Calculated properties

* Ti₅Cu₃ (space group No. 229): r2SCAN meta-GGA polycrystalline longitudinal sound velocity 5.120 km s⁻¹, transverse elastic wave velocity in the polycrystal 1.805 km s⁻¹, θ_D from the mean sound velocity 248.9 K
* AlTaNbW₅ (space group No. 6): DFT (PBEsol) polycrystalline longitudinal sound velocity 4.973 km s⁻¹, transverse elastic wave velocity in the polycrystal 2.528 km s⁻¹, θ_D from the mean sound velocity 334.7 K
* Sc₄SbTeSeS (space group No. 10): HSE06 hybrid DFT polycrystalline longitudinal sound velocity 5.384 km s⁻¹, transverse elastic wave velocity in the polycrystal 3.128 km s⁻¹, θ_D from the mean sound velocity 369.9 K
* GaAl₂AsSb₂ (space group No. 8): DFT (PBEsol) polycrystalline longitudinal sound velocity 4.730 km s⁻¹, transverse elastic wave velocity in the polycrystal 2.674 km s⁻¹, θ_D from the mean sound velocity 295.7 K
* Hf₃Sc₃Ru₄Ni₂ (space group No. 139): DFT (PBEsol) polycrystalline longitudinal sound velocity 5.154 km s⁻¹, transverse elastic wave velocity in the polycrystal 2.767 km s⁻¹, θ_D from the mean sound velocity 365.5 K
* Ta₃V₃CrGa (space group No. 146): DFT (PBEsol) polycrystalline longitudinal sound velocity 5.204 km s⁻¹, transverse elastic wave velocity in the polycrystal 2.681 km s⁻¹, θ_D from the mean sound velocity 364.7 K
* cubic CaGeO₃ perovskite: HSE06 hybrid DFT polycrystalline longitudinal sound velocity 8.666 km s⁻¹, transverse elastic wave velocity in the polycrystal 5.122 km s⁻¹, θ_D from the mean sound velocity 774.4 K [experimental value: CaGeO3 (perovskite, Pnma): longitudinal speed of sound 8.15 km/s (isotropic aggregate), transverse speed of sound 4.59 km/s (isotropic aggregate)]
* Au₂AsPO₈ (space group No. 81): vdW-DF3-opt2 polycrystalline longitudinal sound velocity 4.078 km s⁻¹, transverse elastic wave velocity in the polycrystal 2.381 km s⁻¹, θ_D from the mean sound velocity 333.1 K
* InGaAlP₃ (space group No. 9): DFT (PBEsol) polycrystalline longitudinal sound velocity 5.931 km s⁻¹, transverse elastic wave velocity in the polycrystal 3.320 km s⁻¹, θ_D from the mean sound velocity 393.6 K
* Ca₃SiO (space group No. 221): MACE-MPA-0+D3(BJ) (machine-learned potential) polycrystalline longitudinal sound velocity 6.957 km s⁻¹, transverse elastic wave velocity in the polycrystal 4.168 km s⁻¹, θ_D from the mean sound velocity 498.6 K
* NaCl-type CdS: r2SCAN meta-GGA polycrystalline longitudinal sound velocity 4.761 km s⁻¹, transverse elastic wave velocity in the polycrystal 2.558 km s⁻¹, θ_D from the mean sound velocity 311.9 K [experimental value: CdS (P63mc): Debye temperature 219 K; CdS (hexagonal, point group 6mm, P63mc): transverse speed of sound 1800 m/s (single crystal, shear mode); CdS (wurtzite, P63mc): longitudinal speed of sound 4.24 km/s]
* Sr₂Ni₂SnSi₃ (space group No. 8): r2SCAN meta-GGA polycrystalline longitudinal sound velocity 5.217 km s⁻¹, transverse elastic wave velocity in the polycrystal 2.965 km s⁻¹, θ_D from the mean sound velocity 363.1 K
* Mg₂Y₄MnCrB₂ (space group No. 139): DFT (PBEsol) polycrystalline longitudinal sound velocity 5.510 km s⁻¹, transverse elastic wave velocity in the polycrystal 3.271 km s⁻¹, θ_D from the mean sound velocity 391.6 K
* zinc-blende MgS: r2SCAN meta-GGA polycrystalline longitudinal sound velocity 6.539 km s⁻¹, transverse elastic wave velocity in the polycrystal 3.207 km s⁻¹, θ_D from the mean sound velocity 378.8 K
* Nb2MoCo (space group Fm-3m): SevenNet-l3i5 (machine-learned potential) polycrystalline longitudinal sound velocity 4.865 km s⁻¹, transverse elastic wave velocity in the polycrystal 1.409 km s⁻¹, θ_D from the mean sound velocity 191.2 K
* Ir₈AgPtCu₂ (space group No. 44): DFT (PBEsol) polycrystalline longitudinal sound velocity 4.758 km s⁻¹, transverse elastic wave velocity in the polycrystal 2.290 km s⁻¹, θ_D from the mean sound velocity 318.1 K
* RhCo₂Ni (space group No. 99): DFT (PBEsol) polycrystalline longitudinal sound velocity 6.279 km s⁻¹, transverse elastic wave velocity in the polycrystal 3.451 km s⁻¹, θ_D from the mean sound velocity 509.9 K
* InAl4PAs4 (space group Cm): DFT (PBEsol) polycrystalline longitudinal sound velocity 5.546 km s⁻¹, transverse elastic wave velocity in the polycrystal 3.088 km s⁻¹, θ_D from the mean sound velocity 358.7 K
* Be₂GeSiAs₂P₂ (space group No. 1): DFT (PBEsol) polycrystalline longitudinal sound velocity 6.642 km s⁻¹, transverse elastic wave velocity in the polycrystal 4.005 km s⁻¹, θ_D from the mean sound velocity 502.3 K
* CoGaGe (space group F-43m): PET-OMat-S (machine-learned potential) polycrystalline longitudinal sound velocity 4.694 km s⁻¹, transverse elastic wave velocity in the polycrystal 2.249 km s⁻¹, θ_D from the mean sound velocity 304.7 K
* MnFeGa (space group No. 107): r2SCAN meta-GGA (remark: doubtful: it relaxed to a cell whose proportions differ from the given one's by over 8%) polycrystalline longitudinal sound velocity 5.278 km s⁻¹, transverse elastic wave velocity in the polycrystal 2.941 km s⁻¹, θ_D from the mean sound velocity 407.2 K
* cubic diamond (C): r2SCAN meta-GGA polycrystalline longitudinal sound velocity 18.30 km s⁻¹, transverse elastic wave velocity in the polycrystal 12.46 km s⁻¹, θ_D from the mean sound velocity 2270 K [experimental value: longitudinal speed of sound 18000 m/s (diamond, average value), transverse speed of sound 12300 m/s (diamond), Debye temperature 1860 K (diamond, 3-layer polytype, calorimetric, fitted where Cm = half of 3R)]
* Al₂B₄As₃PSb₂ (space group No. 8): PET-OMAD-S (machine-learned potential) polycrystalline longitudinal sound velocity 6.022 km s⁻¹, transverse elastic wave velocity in the polycrystal 3.490 km s⁻¹, θ_D from the mean sound velocity 442.6 K
* Li₆Ac₂AsP₃ (space group No. 8): DFT (PBEsol) polycrystalline longitudinal sound velocity 4.760 km s⁻¹, transverse elastic wave velocity in the polycrystal 2.922 km s⁻¹, θ_D from the mean sound velocity 361.1 K